Calculated properties

Within optB88-vdW, CsRbClI (No. 99) is found to have a bulk modulus B of 11 GPa.